Calculated properties

| formula | symmetry | experiment | functional | result |
|---|---|---|---|---|
| AlB2-type beryllium diboride | - | BeB2 (phase not stated): formation enthalpy -15.5 kcal/mol (298 K) | r2SCAN | enthalpy of formation 0.15 eV/atom |
| Sr2CaBr6 | P21/c | - | HSE06 | computed lowest direct bandgap 5.73 eV |
| ZrNi₂Al₃ | P6/mmm, no. 191 | - | r2SCAN | compression modulus 148 GPa |
| LiYF4 | I41/a | band gap 10.5 eV | HSE06 | computed electronic band gap 10.33 eV |
| TiV₂O₄ | Cmmm, no. 65 | - | r2SCAN | density ρ 4.76 g/cc; energy relative to competing phases 53 meV/atom; cohesive energy of the solid 6.35 eV/atom |
| SrCuOCl₂ | C2/c, no. 15 | - | r2SCAN | density ρ 3.25 g/cc; cohesive energy of the solid 4.00 eV/atom |
| SrCaF4 | P4/nmm | - | r2SCAN | density ρ 3.87 g/cc; energy relative to competing phases 33 meV/atom; cohesive energy of the solid 5.44 eV/atom |
| K₃Ag₃BiSb | R3m, no. 160 | - | r2SCAN | density ρ 5.07 g/cc; energy relative to competing phases 1 meV/atom; cohesive energy of the solid 2.38 eV/atom |